DFT results

TaFeB in P-62m / DFT-r2SCAN / computed E_gap 0.00 eV
(10-14) La2GeS surface in R-3m / r2SCAN+rVV10 / γ_surf 0.79 J/m²
LaEu2 in R-3m / r2SCAN+rVV10 / compression modulus 17 GPa
Cr7IrTa8O32 in P-1 / r2SCAN+U (remark: the magnetic order is undecided) / total magnetic moment per atom 0.06 μ_B/atom
Ca3C3Se in P-6m2, (10-10) surface / DFT-r2SCAN (remark: may be polar) / γ_surf 0.88 J/m²
Sr2Si3O8 in P21/c / DD-r2SCANH with spin-orbit coupling / DD-r2SCANH minimum direct gap minus fundamental gap 0.00 eV
LaMnBi2 in P4/nmm / DFT-r2SCAN / shear modulus G 33 GPa / E 83 GPa
HfPt2CdAs2 in I-42d, neutral cadmium-site vacancy (V_{Cd}), Cd-rich / DFT-r2SCAN / energy of formation 0.88 eV
Y2BiN in C2/c / a learned potential, on a structure that the potential relaxed and DFT didn't / MLIP-relaxed volume (no DFT relaxation) 25.31 A^3/atom / MLFF formation energy E_form of the MLFF-optimised structure without DFT re-optimisation -1.300 eV atom⁻¹ / energy relative to competing phases from a machine-learning potential, on a geometry optimized with the potential but not with DFT 202 meV per atom
CsHf2N3 in I4/mmm / DFT-r2SCAN / total magnetic moment per atom 0.00 μ_B/atom
(001) La5Se2S5 surface in C2/m / DFT-r2SCAN / r2SCAN molecular adsorption energy of NH3 -0.99 eV
SrNd2Co2ThO8 in P4/mmm / DFT-HSE06 / mass density 7.30 g cm⁻³ / decomposition energy ΔEd (compound minus competing phases) 41 meV per atom
Sc(O2)(OH)·3H2O in Cm / r2SCAN+rVV10 / mean atomic volume 8.2 A^3/atom
Cu2In3Sn in Fmm2 / DFT-r2SCAN / compression modulus 74 GPa
HgSn11(C2O4)12 in C2 / r2SCAN+rVV10 / total magnetic moment per atom 0.00 μ_B/atom
kyawthuite (BiSbO4), (100)-oriented surface / DFT-r2SCAN / ionization energy 5.63 eV
MgBeSnSiN4 in Pc / DFT-r2SCAN / total magnetic moment per atom 0.00 μ_B/atom
Ti11Ta7Sn9C12 in Cm / DFT-r2SCAN / total magnetic moment per atom 0.00 μ_B/atom
Y2Cu5Be2Al3 in Pmmn / DFT-r2SCAN / shear modulus G 70 GPa / E 175 GPa
Ta2CS2 in P63mc / r2SCAN+rVV10 / shear modulus G 48 GPa / E 118 GPa
Pr5As2O10Cl in C2/m / DFT-r2SCAN / mass density 5.90 g cm⁻³ / decomposition energy ΔEd (compound minus competing phases) -15 meV per atom
TaSeCl in Pmn21 / vdW-DF-cx / E_form -1.07 eV atom⁻¹
BaRuGeO in P4/nmm / r2SCAN+rVV10 / total magnetic moment per atom 0.00 μ_B/atom
NaV2O5 in P-1 / DFT-r2SCAN / decomposition energy ΔEd (compound minus competing phases) 8 meV per atom